{"formula": "BaAu2SiSe4", "sg": "I222, #23", "case": "neutral vacant barium site, relative to the pure elements, supercell of 32 atoms", "xc": "r2SCAN", "defect formation energy [eV]": 6.4}
{"formula": "ordered Ag3Ga0.5Al0.5", "sg": "P4/mmm, #123", "case": "neutral silver antisite on the aluminum site, relative to the pure elements, supercell of 32 atoms", "xc": "PBEsol", "defect formation energy [eV]": 0.3}
{"formula": "In4Al3Sb7", "sg": "Imm2, #44", "case": "neutral vacant indium site (site 2 of 2), relative to the pure elements, supercell of 28 atoms", "xc": "r2SCAN", "remark": "doubtful", "defect formation energy [eV]": 2.9}
{"formula": "Ba3Hf2VO9", "sg": "P-3m1, #164", "case": "neutral vanadium antisite on the hafnium site, relative to the pure elements, supercell of 30 atoms", "xc": "r2SCAN", "remark": "doubtful: the run may have ended in a false, metastable or unconverged electronic or spin state", "defect formation energy [eV]": 3.7}
{"formula": "CaGe2", "sg": "P-3m1, #164", "case": "neutral vacant germanium site (site 3 of 4), 36-atom simulation cell, Ge-rich chemical potentials", "xc": "LDA", "remark": "doubtful: it includes the strain energy of another functional's geometry", "defect formation energy [eV]": 2.3}
{"formula": "SrCuGe", "sg": "P4/nmm, #129", "case": "neutral interstitial germanium, relative to the pure elements, supercell of 24 atoms", "xc": "PBEsol", "defect formation energy [eV]": 1.3}
{"formula": "InGa4NAs4", "sg": "R3m, #160", "case": "neutral vacant nitrogen site, relative to the pure elements, supercell of 40 atoms", "xc": "LDA", "remark": "doubtful: it includes the strain energy of another functional's geometry", "defect formation energy [eV]": 1.3}
{"formula": "hexagonal LaH3O3", "sg": "P6_3/m, #176", "case": "neutral vacant lanthanum site, relative to the pure elements, supercell of 28 atoms", "xc": "SevenNet-0 (machine-learned potential)", "defect formation energy [eV]": 13.1}
{"formula": "W3MoGe2Si6", "sg": "Pm, #6", "case": "neutral vacant silicon site (next to 4 Ge, 1 Mo, 1 Si and 4 W), relative to the pure elements, supercell of 24 atoms", "xc": "PBEsol", "defect formation energy [eV]": 2.5}
{"formula": "LiH3Se2O6", "sg": "Pc", "case": "neutral O vacancy (site 4 of 6), 48-atom cell, from the pure elements", "xc": "PBEsol", "defect formation energy [eV]": 3.0}
{"formula": "TaW2MoS8", "sg": "P1", "case": "neutral S-on-W antisite (site 1 of 2), 24-atom cell, from the pure elements", "xc": "rVV10", "defect formation energy [eV]": 4.3}
{"formula": "La3PdAl3Si2", "sg": "P31m", "case": "neutral N interstitial, 27-atom cell, from the pure elements", "xc": "r²SCAN+SOC", "defect formation energy [eV]": -1.8}
{"formula": "LaSc2Zn", "sg": "P4/mmm, #123", "case": "neutral lanthanum antisite on the scandium site, relative to the pure elements, supercell of 32 atoms", "xc": "r2SCAN", "defect formation energy [eV]": 0.2}
{"formula": "HfMnIrRh", "sg": "F-43m, #216", "case": "neutral manganese antisite on the rhodium site, relative to the pure elements, supercell of 32 atoms", "xc": "PBEsol", "defect formation energy [eV]": 1.5}
{"formula": "Co2AgZn9", "sg": "P4/mmm, #123", "case": "neutral cobalt antisite on the zinc site (site 1 of 4), relative to the pure elements, supercell of 48 atoms", "xc": "PET-OMat-S (machine-learned potential)", "defect formation energy [eV]": 0.5}
{"formula": "SnZnSeTe", "case": "neutral vacant zinc site in a sheet, relative to the pure elements, supercell of 36 atoms", "xc": "r²SCAN+SOC", "remark": "doubtful: it includes the strain energy of another functional's geometry", "defect formation energy [eV]": 1.8}
{"formula": "YNi2In", "sg": "P6_3/mmc, #194", "case": "neutral yttrium antisite on the indium site, relative to the pure elements, supercell of 32 atoms", "xc": "r2SCAN", "defect formation energy [eV]": 0.6}
{"formula": "Ta2W2MoRu5", "sg": "P2/m, #10", "case": "neutral molybdenum antisite on the ruthenium site (next to 6 Ru, 4 Ta and 4 W), relative to the pure elements, supercell of 30 atoms", "xc": "MACE-MPA-0 (machine-learned potential)", "defect formation energy [eV]": 0.6}
{"formula": "Sr4Zn3Si", "sg": "Pmm2", "case": "neutral Zn vacancy (site 2 of 3), 32-atom cell, from the pure elements", "xc": "PET-OMat-S (machine-learned potential)", "defect formation energy [eV]": 0.8}
{"formula": "FrKAu4P2", "sg": "I-4m2, #119", "case": "neutral vacant francium site, relative to the pure elements, supercell of 32 atoms", "xc": "r²SCAN+SOC", "remark": "doubtful: it includes the strain energy of another functional's geometry", "defect formation energy [eV]": 2.6}
{"formula": "Al7As5Sb2", "sg": "Cm, #8", "case": "neutral copper interstitial, relative to the pure elements, supercell of 28 atoms", "xc": "LDA", "remark": "doubtful: it includes the strain energy of another functional's geometry", "defect formation energy [eV]": 1.4}
{"formula": "Ti3FeS6", "sg": "P-31c", "case": "neutral Ti vacancy (site 2 of 2), 40-atom cell, from the pure elements", "xc": "PBEsol", "defect formation energy [eV]": 4.0}
{"formula": "NbMo15", "sg": "Pm-3m", "case": "neutral Nb-on-Mo antisite (site 2 of 4), 32-atom cell, Mo-rich", "xc": "PBEsol", "defect formation energy [eV]": 0.0}
{"formula": "NaMgSO4F", "sg": "C2/c, #15", "case": "neutral magnesium antisite on the sulfur site, relative to the pure elements, supercell of 32 atoms", "xc": "LDA", "remark": "doubtful: it includes the strain energy of another functional's geometry", "defect formation energy [eV]": 6.2}